compound, space group, case, method, result
cubic Ga1 Ni1 Sn1, F-43m, "(110) surface, spin-unpolarized", r2SCAN+rVV10, E_surf 1.29 J m⁻²
orthorhombic Cu2 Mg1 Se3 Si1 Te1, Pmn21, -, r2SCAN+rVV10, net magnetization 0.00 Bohr magnetons per atom
orthorhombic Si1 Te1, Cmc21, (010) surface, r2SCAN+rVV10, CBM depth below vacuum (semi-local functional) 4.07 eV; ionization potential (semilocal DFT) 4.71 eV
rosiaite-type SrSb2O6, -, -, r²SCAN, E_f -2.08 eV/atom
tetragonal Ag8 Au1, I4/mmm, -, "a learned potential, on slabs that it relaxed and DFT didn't", "area-weighted surface energy of the Wulff shape (MLIP-relaxed slabs, no DFT relaxation) 1.313 J m⁻²; area fraction of the dominant facet family in the Wulff shape (MLIP-relaxed slabs, no DFT relaxation) 47 %; flatness of the Wulff construction from slabs optimized with a machine-learned interatomic potential and not with DFT 1; equilibrium morphology elongation (slabs optimised with an ML potential, not with DFT) 1; sphericity Ψ of the Wulff construction from slabs optimized with a machine-learned interatomic potential and not with DFT 0.95"
Ti4BN2, Cmcm, (023) surface, r²SCAN, E_surf 2.40 J m⁻²
rhombohedral Sc2 Se1 Si1, R-3m, "neutral selenium-site vacancy (VSe), Se-rich regime", r2SCAN+rVV10, energy of formation 4.69 eV
triclinic Hg1 In6 Te4, P-1, -, HSE06, calculated energy gap 0.00 eV
monoclinic Al4 Ge1 O8, C2/m, phosphorus interstitial (P_i), "r2SCAN, against HSE06's band edges", "donor ionisation energy (EC − ED) 1.60 eV; acceptor ionization energy ΔEA from the valence band edge 4.35 eV; trap depth of the deepest defect level, relative to the nearest band edge 2.80 eV"
tetragonal Bi1 Mg8 Pd40 Sb7, I4/mmm, (001) surface, r²SCAN, E_surf 1.36 J m⁻²
trigonal Ga2 Mg2 S4 Se1, P-3m1, -, r2SCAN+rVV10, net magnetization 0.00 Bohr magnetons per atom
NiZr2N2, I4/mmm, (001) surface, r²SCAN, non-dissociative NH3 adsorption energy with the r2SCAN functional -0.84 eV
monoclinic As3 Sb1 Te6, Cm, "neutral antimony-site vacancy (VSb), Sb-rich regime", r2SCAN+rVV10, energy of formation 1.59 eV
monoclinic Ba2 Co1 O5 Y1, P21/c, -, HSE06, net magnetization 0.00 Bohr magnetons per atom
cubic Cr1 Ir3, Pm-3m, -, r²SCAN, volume per atom 13.8 Å³/atom
tetragonal O4 Sb1 V1, I41md, -, r²SCAN, incompressibility 218 GPa